Calculated properties

## Ca-doped wurtzite GaN with 6.25% cation substitution and compensating N vacancies on 2.08% of N sites, fully relaxed Ga45Ca3N47 supercell, one special quasi-random structure
DFT (r2SCAN) results
remark: the same calculation in r2SCAN+rVV10 missed its lab check
optical permittivity perpendicular to c: 5.65
optical permittivity along c: 5.79

## wurtzite AlN alloyed with Sr and Zr at 4.17% and 4.17% of the cation sites, respectively, cell and ions relaxed to zero stress, one Al44Sr2Zr2N48 SQS cell, single ferroelectric domain
DFT (r2SCAN) results
remark: not checked against measurements
piezoelectric constant e33: 1.65 C/m²
piezoelectric constant e31: -0.57 C/m²
piezoelectric constant e15: -0.34 C/m²
piezoelectric constant e31,f of a clamped film: -1.12 C/m²

## aqueous cleavage of the Si-O bond of Si(OH)3-OH by NH2OH (by its O), extra explicit waters: 3, etchant: 1 M, mechanism: associative
ωB97M-V/C-PCM//B3LYP-D4 results
remark: this method missed its lab check; in ωB97M-V/SMD it lies below a neighboring minimum, so is no barrier from that side
Gibbs energy of the third transition state relative to the separated reactants (Si-O breaks, 25 °C): 71.7 kJ/mol

## wurtzite AlN(0001) thin-film capacitor with its top and bottom W(110) electrodes shorted together, 8 cation planes thick, bcc W strained to fit the film, abrupt single-domain model, polarized from bottom to top, with one N moved from the film's outermost layer into the electrode at the bottom interface, one per 42 Å², neutral cell
r2SCAN+rVV10 results
remark: not checked against measurements
distance from the emptied site to the nearest W (after relaxation): 1.95 Å
distance from the emptied site to the nearest N (after relaxation): 2.88 Å
distance from the emptied site to the nearest Al (after relaxation): 1.65 Å
distance from the moved N to the nearest W (after relaxation): 1.93 Å

## the gas-phase reaction Ag(OEt) → Ag(OH) + C2H4
ωB97M(2)//ωB97M-V results
remark: not checked against measurements; the program warned about an electronic state
activation enthalpy at 298 K (one step): 209.4 kJ/mol

## O-vacancy defect near the interface of an amorphous Al2O3 film on amorphous In3GaZn2O8, distance to interface 1 = 2.0 Å, in a-Al2O3, nearest neighbors 2 × Al, 1 × In
TASK results
remark: one site in one model; a metastable level in HSE06; includes a wider rearrangement of the stack; not converged with the cell's size; the same calculation in HSE06 missed its lab check
transition level above valence band of amorphous In3GaZn2O8 (+1/0): 1.53 eV

## Ru(0001), with a quarter layer of O in hcp hollows (2×2), Ru atom (in O2Ru; bonded to 2 O, and to 2 Ru of the surface) of reacted RuO4 (split into O2Ru (on Ru) and 2 × O (on Ru)), coverage 0.99 per nm²
PBEsol ΔSCF on r2SCAN+rVV10 geometries results
remark: its lab check passed, but had no case like this; other products may be lower; less sure for a transition metal in a compound
core-level Ru 3d5/2 binding energy (from the Fermi level, calibrated to one measured line): 280.99 eV
core-level Ru 3d5/2 binding-energy shift (relative to the substrate's own line): 0.99 eV

## encounter complex in the gas-phase protolytic reaction of SnCl4 with CH3OH yielding Sn(CH3O)Cl3 and HCl, singlet state
r2SCAN-D4//ωB97X-D3(BJ) results
remark: not checked against measurements
enthalpy at 298 K relative to the separated reactants: -40.8 kJ/mol

## amorphous silicon oxycarbide with 9% C and no H (modelled as Si42C10O64), reaction Si-O + HF → Si-F + H-O of one molecule with one Si-O bond, at one 1.68 Å bond picked for a low product, with the attacked Si bonded to 3 O and 1 C, and the leaving O to 2 Si at an angle of 125° to the bond
r2SCAN on r2SCAN+rVV10 geometries results
remark: not checked against measurements; the glass is a bond-switching model
energy of the molecule beside the bond before it reacts (relative to the free gas and the empty glass): -0.31 eV

## aqueous cleavage of the Si-O bond of SiF2-O in the ring SiF2O(SiH2O)2 (a cluster model of strained SiO2) by F⁻, extra explicit waters: 3, etchant: 1 M, mechanism: associative
r2SCAN-D4/SMD//B3LYP-D4 results
remark: this method missed its lab check; the change with temperature is unreliable
log10 of the Eyring rate per bond in s⁻¹ (80 °C, 1 mol/L of etchant): 8.8

## GaN, layered hexagonal, buckling suppressed by constraint, Y dopant on 8.33% of cation sites, wz (0001) in-plane lattice, ε∥ = 0%, 1 SQS, Ga44Y4N48
HSE06 on r2SCAN+rVV10 geometries results
remark: not checked against measurements
energy relative to the wurtzite film: 505.6 meV per formula unit

## amorphous WO3 surface bearing 4.1 OH groups per square nanometer, a model of the native oxide on W metal, reaction RuCp2 → Ru(C5H5)* + C5H5* (RuCp2 = bis(cyclopentadienyl)ruthenium), 1.46 nm² supercell, gas pressure 10 Pa
transition-state theory on r2SCAN+rVV10 results
remark: this method missed its lab check on sticking probabilities; an upper limit; from a constrained structure, not a true saddle; one patch of a glass that a learned potential made; with estimated vibrations
log10 of the prefactor of the reaction from the adsorbed state in s⁻¹ (250 °C): 13.1
log10 of the rate constant of the reaction from the adsorbed state in s⁻¹ (250 °C): -21.9

## loss of the acac ligand from Al(acac)I2* yielding AlI2* + acac* on the Al/Sc termination of Al3Sc(111), acac: acetylacetonate
optB88-vdW//rev-vdW-DF2 results
remark: this method puts whole depositions too far uphill
reaction energy (each species adsorbed separately): 0.49 eV

## an isolated pair of neutral Ga and Mo atoms, lowest electronic state found, relative to the separate atoms
scalar-relativistic r2SCAN results
remark: not checked against measurements
interaction energy (2.2 Å apart): -0.606 eV
interaction energy (2.4 Å apart): -1.007 eV

## MoCl2 on the (110) surface of molybdenum
r2SCAN+rVV10//rev-vdW-DF2 results
remark: the same calculation in rev-vdW-DF2 missed its lab check
formation energy (against Mo(s), HCl(g) and H2(g)): -3.09 eV

## SiO2(101) surface (α-cristobalite) bearing 4.9 OH/nm² as single silanols, reaction O-SiMe2(NMe2)* + O3 → O-SiMe(NMe2)(CH2-OOOH)* (oxidant's insertion; following O-H* + SiMe2(NMe2)2 → O-SiMe2(NMe2)* + HNMe2; the grafted Si is bonded to one O of the surface), 1.63 nm² supercell
r2SCAN+rVV10 results
remark: not checked against measurements; one determinant describes ozone poorly
transition-state energy (relative to the separated reactants): 0.42 eV
reverse barrier: 2.14 eV

## interstitial Al in amorphous Ru50Zr50, inserted into the largest voids, then relaxed, average over sites
DFT (r2SCAN) results
remark: a learned potential made the glass
Bader charge of Al (at the easiest hop's saddle): 0.97 e
Bader volume of Al (at the easiest hop's saddle): 11.5 Å³
magnetic moment of Al (at the easiest hop's saddle): 0.0 μB
distance from Al to its nearest atom (at the easiest hop's saddle): 2.39 Å

## SiI dissociation step on Co/Si-terminated CoSi(100) (SiI(a) → I(a) + Si(a))
optB88-vdW//rev-vdW-DF2 results
remark: the same calculation in rev-vdW-DF2 missed its lab check
activation barrier from the adsorbed reactant: 0.16 eV

## non-crystalline In–Ga–Zn oxide with [In]:[Ga]:[Zn] = 1:3:6, O atom (neighbours Zn at 1.85 Å (which has 3 O), Zn at 1.90 Å (4 O), Zn at 1.94 Å (4 O); 2.64 Å from the defect) at an O vacancy holding one H (charge +1; as H on metal; the missing O was bonded to 1 In, 1 Ga and 1 Zn; nearest metals Ga at 2.0 Å, Zn at 2.3 Å, In at 2.7 Å, Zn at 3.3 Å and Zn at 3.5 Å)
HSE06 on r2SCAN geometries results
remark: such values missed their lab check; a learned potential made the glass; includes a lasting rearrangement of the glass
quadrupole coupling C_Q of ¹⁷O: 4.05 MHz
field-gradient asymmetry η: 0.78

## amorphous GaZnO_x (Ga/Zn = 5/1), O atom (bonded to 3 Ga; 3.71 Å from the defect) at interstitial H (charge -1; as a hydroxyl; nearest metals Ga at 2.4 Å, Ga at 2.4 Å, Zn at 2.9 Å, Ga at 2.9 Å and Ga at 3.3 Å)
HSE06 on r2SCAN geometries results
remark: such values missed their lab check; a learned potential made the glass; metals trap two of the electrons, and in HSE06 such forms are almost never as stable as charge +1
quadrupole coupling C_Q of ¹⁷O: 4.96 MHz

## cobalt on the Al sublattice at the Σ3 (112)[1-10] symmetric tilt grain boundary in RuAl with the CsCl structure, solute coverage 2.29 atoms/nm²
DFT (LDA) results
remark: the functionals differ on the solute's moment
magnetic moment of the Co solute: 0.43 μB

## gas-phase dissociation CoCp(PH3)⁺ → CoCp⁺ + PH3
ωB97M-V//ωB97X-D3(BJ) results
remark: not checked against measurements
dissociation energy at 0 K: 1.85 eV

## WF6(g) + 3/2 SiH2Cl2(g) → W(s) + 3/2 SiF4(g) + 3 HCl(g)
rev-vdW-DF2 results
remark: this method missed its lab check, putting depositions too far uphill
electronic reaction energy: -2.58 eV
reaction free energy with each gas at 1 bar (200 °C): -3.75 eV
reaction free energy with each gas at 1 bar (300 °C): -3.98 eV
reaction free energy with each gas at 1 bar (400 °C): -4.22 eV

## substitutional S at a top-layer Si site of the Si-terminated IrSi(011) surface, lattice parameters b < a < c
rev-vdW-DF2 results
height of S above the clean surface's top atoms: 0.29 Å
displacement of S from the lattice site: 0.29 Å
distance from S to the nearest Ir: 2.45 Å
distance from S to the nearest Si: 2.77 Å
Bader charge of S: -0.33 e
largest displacement of a host atom: 0.10 Å

## reaction MoCp2(NH)* → MoCp2* + NH* on Mo/N-terminated β-Mo2N(001)
optB88-vdW//rev-vdW-DF2 results
remark: the same calculation in rev-vdW-DF2 missed its lab check; the program warned about an electronic state; the barrier may be far too high, as the path may not begin at the reactant's lowest pose
activation barrier from the adsorbed reactant: 0.66 eV

## gas-phase dissociative electron attachment e⁻ + MgCl(SMe) → MgCl + SMe⁻
PBE0-D3(BJ)//ωB97X-D3(BJ) results
remark: not checked against measurements
thermochemical threshold energy at 0 K: 1.34 eV

## neutral Li atom interacting with a neutral Y atom in vacuum, lowest-energy electronic solution found, interaction potential in units of the bare nucleus–nucleus Coulomb energy
scalar-relativistic r2SCAN results
remark: not checked against measurements
screening function (0.1 Å apart): 0.482
screening function (0.125 Å apart): 0.417
screening function (0.15 Å apart): 0.362
screening function (0.2 Å apart): 0.279
screening function (0.25 Å apart): 0.225
screening function (0.3 Å apart): 0.187

## wurtzite BeO (P63mc), Y on Be's site, with the pure elements as reservoirs
rev-vdW-DF2 with HSE06 band edges results
remark: not checked against measurements
formation energy with Fermi level in mid gap: 3.95 eV
most stable charge with Fermi level in mid gap: 1 e

## 4H-carborundum, antimony replacing carbon, 4H polytype, C(h) site, q = +1, no phonon-carrier scattering, defect concentration 1×10²⁰ cm⁻³
HSE06 (partly with r2SCAN force constants) + T-matrix and Boltzmann transport results
remark: the same calculation in r2SCAN missed its lab check on dopants that give free carriers; the defect's scattering is probably a little low; from a small supercell, whose images affect the defect strongly
mean phonon-defect scattering rate from the force-constant change alone (2 THz): 0.097 ns⁻¹
mean phonon-defect scattering rate from the force-constant change alone (3 THz): 0.51 ns⁻¹
mean phonon-defect scattering rate from the force-constant change alone (4 THz): 1.8 ns⁻¹
mean phonon-defect scattering rate from the force-constant change alone (6 THz): 15 ns⁻¹
mean phonon-defect scattering rate from the force-constant change alone (8 THz): 170 ns⁻¹
mean phonon-defect scattering rate from the force-constant change alone (12 THz): 89 ns⁻¹

## Al1 Cu1 (C2/m), Cl substituting for Al in an off-center position, 4i Wyckoff site of Al, closest atom Cu at a distance of 2.50 Å, unit cell with β = 125°
RPBE + defect scattering theory results
remark: not checked against measurements
residual resistivity in the dilute limit (averaged over directions): 16.1 μΩ cm per at.%

## gas-phase reaction Sr(dmap)2 + H2O → Sr(OH)(dmap) + Hdmap, dmap: 1-dimethylamino-2-propoxo
PBE0-D3(BJ) results
remark: not checked against measurements
reaction enthalpy at 298 K: 44.6 kJ/mol
reaction entropy at 298 K and 1 bar: 63 J/(mol K)

## H atom transfer from adsorbed CH3NH to the Al-terminated θ-CuAl2(001) surface, leaving CH3N*
harmonic transition-state theory on optB88-vdW//rev-vdW-DF2 results
remark: the same calculation in rev-vdW-DF2 missed its lab check on barriers
log10 of the forward rate constant in s⁻¹ (200 °C): 3.7
log10 of the forward rate constant in s⁻¹ (300 °C): 5.5
log10 of the forward rate constant in s⁻¹ (400 °C): 6.7
log10 of the backward rate constant in s⁻¹ (300 °C, per site at unit coverages): 1.2